Computed values

r²SCAN run on Hf5C4O (C2/m) finished: bulk modulus B0 = 240 GPa
r²SCAN run on Ca2SiS4 (Pnma) finished: bulk modulus B0 = 46 GPa
r2SCAN+rVV10 run on FeCrTeO6 (P4_2nm) finished: bulk modulus B0 = 217 GPa
r²SCAN run on Sc2Ti2N3 (C2/m) finished: bulk modulus B0 = 190 GPa
r2SCAN+rVV10 run on Y5Ni2Bi (I4/mcm) finished: bulk modulus B0 = 65 GPa
r²SCAN run on SrTa11Si24 (C2) finished: bulk modulus B0 = 175 GPa
r2SCAN+rVV10 run on Mn2ZrS6 (P-3m1) finished: bulk modulus B0 = 38 GPa
r2SCAN+rVV10 run on Ga2TeSe2 (Cc) finished: bulk modulus B0 = 35 GPa
r2SCAN+rVV10 run on Sr2Ni2GeN (Immm) finished: bulk modulus B0 = 82 GPa
r²SCAN run on L10 NiPt finished: bulk modulus B0 = 234 GPa
r²SCAN run on ZrRhGe (Pnma) finished: bulk modulus B0 = 178 GPa
r²SCAN run on ZnRu4O10 (P4_2/mnm) finished: bulk modulus B0 = 229 GPa
r²SCAN run on Hf2BeB3 (Pmm2) finished: bulk modulus B0 = 221 GPa
r²SCAN run on brownmillerite-type Sr2MnGaO5 finished: bulk modulus B0 = 127 GPa
r2SCAN+rVV10 run on Sc2CF2 (P-3m1) finished: bulk modulus B0 = 89 GPa
r²SCAN run on LiCuIn2Te4 (I-4) finished: bulk modulus B0 = 36 GPa
r2SCAN+rVV10 run on marcasite-type OsP2 (Pnnm) finished: bulk modulus B0 = 228 GPa
r2SCAN+rVV10 run on Fe7Ge3 (R-3m) finished: bulk modulus B0 = 141 GPa
r2SCAN+rVV10 run on BiSb2Te3 (P-3m1) finished: bulk modulus B0 = 33 GPa
r²SCAN run on Sr2FeN2 (P-1) finished: bulk modulus B0 = 73 GPa
r²SCAN run on Fe2Ir (P4/mmm) finished: bulk modulus B0 = 228 GPa
r²SCAN run on Sc6SiSe5 (C2/m) finished: bulk modulus B0 = 83 GPa
r2SCAN+rVV10 run on C4N4Te (P212121) finished: bulk modulus B0 = 13 GPa
r²SCAN run on Ag3Rh2IrS6 (C2/m) finished: bulk modulus B0 = 101 GPa